DFT results

ZnSiO$_{3}$ [C2/m]
functional: MACE-MPA-0+D3(BJ) (machine-learned potential)
modulus of rigidity (Hill average): 50.42 GPa
Hill Young's modulus E$_{H}$: 126.9 GPa
highest Γ-point phonon frequency of the simulation cell: 838.0 cm⁻¹
Hill-averaged Poisson ratio: 0.258
aggregate compressional wave velocity V$_{P}$: 5.813 km s⁻¹
aggregate shear-wave velocity V$_{S}$: 3.319 km s⁻¹

SnSi$_{6}$C$_{7}$ [R3m]
functional: GFN1-xTB (tight binding)
modulus of rigidity (Hill average): 126.0 GPa
Hill Young's modulus E$_{H}$: 312.8 GPa
stiffness matrix element C11: 398.1 GPa
stiffness matrix element C12: 128.2 GPa

PdNiGeSi [Pmn2$_{1}$]
functional: PET-OMat-S (machine-learned potential)
modulus of rigidity (Hill average): 49.79 GPa
Hill Young's modulus E$_{H}$: 133.1 GPa

AuCuSb$_{2}$ [P$\bar{3}$m1]
functional: PET-OMAD-S (machine-learned potential)
modulus of rigidity (Hill average): 23.86 GPa
Hill Young's modulus E$_{H}$: 65.84 GPa
stiffness matrix element C11: 121.0 GPa
stiffness matrix element C12: 77.12 GPa
stiffness matrix element C13: 69.46 GPa
stiffness matrix element C33: 148.9 GPa